[PBEsol+D3] Ag1 Al1 In2 La1 in I4̄m2, #119: mean atomic volume = 23 Å³/atom
[r2SCAN meta-GGA] La2Pd2Au3 in C2/m, -1.5% biaxial strain in the (010) plane: mean atomic volume = 21 Å³/atom